Ba3Sn2 [P4/mbm], (211) surface
functional: r2SCAN+rVV10
workfunction: 2.7 eV

ZnGaAlO4 [Imma]
functional: DFT-r2SCAN
LTC in the direction of easiest heat flow at room temperature from the phonon Boltzmann equation at the r2SCAN level: 24.50 W m⁻¹ K⁻¹

Gd2W4O15 [P21/c]
functional: r2SCAN+U
bulk modulus B: 48 GPa

Cu2CdGeSeS3 [Cm]
functional: ensemble Monte Carlo (on r2SCAN's valleys corrected by HSE06)
relative decrease in electron velocity between the peak-velocity field and twice that field: 26 %
peak drift velocity vp of electrons: 1.61 10⁷ cm/s
electric field to reach 90% of the maximum electron drift velocity: 17 kV/cm
electron mobility parallel to the electric field (Monte Carlo): 1100 cm²/(V s)
field E_peak of maximum electron drift velocity: 24 kV/cm
average carrier energy for electrons under a 100 kV/cm applied field: 0.549 eV

Ga4GeSb2Te [I-42m]
functional: DFT-HSE06
phonon thermal conductivity in the direction of highest conductivity at room temperature from HSE06 Boltzmann transport calculations: 13.47 W m⁻¹ K⁻¹

In3Se2S2 [C2/m]
functional: G0W0@r2SCAN
G0W0 band narrowing at the Fermi level (r2SCAN starting point): -4 %
occupied band width W_occ (G0W0 starting from r²SCAN): 7.81 eV
quasiparticle residue ZF at the Fermi surface in G₀W₀ starting from r2SCAN: 0.703

Ag2CdSiTeS3 [Cm], (001) face, another cut
functional: r2SCAN+rVV10
remark: may be polar
γ_surf: 1.0 J/m^2

HfTiPd6 [P63/mmc]
functional: DFT-r2SCAN
width of the hyperbolic energy window: 0.00 eV
C* (CIE L*C*h): 1
lightness index L*: 82.5
CIELAB red–green component: 0.00
color coordinate b*: 0.0
plasma energy (minimum over polarisation directions): 2.32 eV